Computed values

Task: estimate the DFT-LDA result for In substituting for Cr in V2CrS6 in P-1 (1 in 4).
Answer: density of states within about 0.4 eV of the Fermi level 0.533 states/eV per atom, spin polarisation near the Fermi level 4.39 %, net spin moment of the cell 6.097 μB and largest spin moment on one atom 2.334 μB

Q: What does vdW-DF-cx give for the point defect V_Ag⁰ (site 3 of 3) in Ag₅Cu₂ in No. 139 (supercell of 35 atoms)?
A: The density of states within about 0.4 eV of the Fermi level is 0.271 states/eV per atom.